Computed values

Formula, Symmetry, Case, Method, Remark, Result
InSiTe4TlZn, "I222, no. 23", [100] axis strained uniaxially by +1.5%, GGA-PBEsol, without LO-TO splitting, top optical phonon 331 cm⁻¹
AuCu3Zn4, "P4/mmm, no. 123", -, r2SCAN+SOC, -, energy of formation -0.13 eV per atom
Ge3Si, P3m1, +1% biaxial strain in the (0001) plane, N12-SX, -, theoretical smallest direct gap 0.617 eV
BaBe2N2, "I4/mcm, no. 140", -, LAK, -, volume 13.7 Å³ per atom
S2Se2SnV, "P-3m1, no. 164", -, rVV10, -, energy of formation -0.53 eV per atom
BeCd3Se4, "P-43m, no. 215", -, r²SCAN, -, mean electronic relative permittivity 6.326; long-wavelength refractive index (mean over directions) 2.515; birefringence (extraordinary less ordinary index) 0.000
O3PdSr, "P63mc, no. 186", -, r2SCAN+D3(BJ), -, static permittivity 14.5
CdCsF6Y, "P312, no. 149", -, r²SCAN, doubtful, hole mass (harmonic mean over directions) 6.278 m_e